First-principles data

HSE predicts that Cs3LiPa2Se6 (C2/m, no. 12) has a calculated band gap Eg of 2.23 eV. HSE predicts that Cs2CdU3S8 (R3m, no. 160) has a calculated band gap Eg of 2.16 eV. r²SCAN gives Ti2AgGa (P4/mmm, no. 123) a calculated band gap Eg of 0.00 eV. r2SCAN+rVV10 predicts that Rb3AuSe2 (R-3c, no. 167) has a calculated band gap Eg of 2.36 eV. r²SCAN gives Ba3ZnAl4 (Pmmn) a calculated band gap Eg of 0.00 eV. HSE gives langasite-type La3Ga5ZrO14 a calculated band gap Eg of 5.59 eV. HSE gives BaGa2O4 (C2, no. 5) a calculated band gap Eg of 4.77 eV. HSE gives Sc4SiTe3 (P2/c, no. 13) a calculated band gap Eg of 0.00 eV.